DFT results

PET-MAD-S 1.6 (machine-learned potential) run on Al2CuLiS4 (I-4, no. 82) finished: bulk modulus B = 64 GPa
HSE06 hybrid DFT run on Cd2Sn3O8 (C2/m) finished: bulk modulus B = 120 GPa
DFT (PBEsol) run on Ga3CuBa (I4mm, no. 107) finished: bulk modulus B = 61 GPa
DFT (PBEsol) run on Au3Zr2 (P4/nmm, no. 129) finished: bulk modulus B = 158 GPa
SevenNet-l3i5 (machine-learned potential) run on SnAg2CoTe4 (I-42m, no. 121) (remark: not the ground state) finished: bulk modulus B = 40 GPa
SevenNet-0 (machine-learned potential) run on InCuAg4 (P3m1, no. 156) finished: bulk modulus B = 81 GPa
DFT (PBEsol) run on sphalerite (ZnS) finished: bulk modulus B = 79 GPa; vs experiment: bulk modulus 77.1 GPa (sphalerite, 298 K, adiabatic)
DFT (PBEsol) run on YIn3Sb2Te6 (Cm, no. 8) finished: bulk modulus B = 33 GPa